First-principles data

* La4O4S3 (Amm2): r2SCAN meta-GGA valence-band separation E_v1 − E_v2 0.16 eV
* PbCdGe2Cl8 (P-1): r²SCAN+rVV10 valence-band separation E_v1 − E_v2 0.07 eV
* calcium titanium sulfide (P1): r2SCAN meta-GGA valence-band separation E_v1 − E_v2 0.11 eV
* Fr2PbI2Cl2 (I4/mmm): r²SCAN+rVV10 valence-band separation E_v1 − E_v2 0.61 eV
* C14H8Cl2O2 (P2/c): r²SCAN+rVV10 valence-band separation E_v1 − E_v2 0.00 eV
* Ba2BeSb2 (Ibam): r²SCAN+rVV10 valence-band separation E_v1 − E_v2 0.00 eV
* RbNa2LiH4 (Cmcm): r2SCAN meta-GGA valence-band separation E_v1 − E_v2 0.00 eV
* K2HfBr2Cl4 (C2/m): r²SCAN+rVV10 valence-band separation E_v1 − E_v2 0.00 eV
* barium tetrapolyphosphate (P-1): r2SCAN meta-GGA valence-band separation E_v1 − E_v2 0.00 eV
* C4H4O4N2 (P2_1/c): r²SCAN+rVV10 valence-band separation E_v1 − E_v2 0.00 eV
* C6H14N4O2 (C2/c): r²SCAN+rVV10 valence-band separation E_v1 − E_v2 0.07 eV
* C22H28I4N4O2PtS2 (P-1): r²SCAN+rVV10 valence-band separation E_v1 − E_v2 0.12 eV